First-principles data

AlIn2N3 in P-3m1, No. 164; r2SCAN0; calculated energy band gap 3.28 eV